{"compound": "tetragonal Rh2Mg4La", "space_group": "P42/mnm", "method": "DFT-r2SCAN", "Re(ε) at 633 nm": -9.5, "Im(ε) at 633 nm": 18}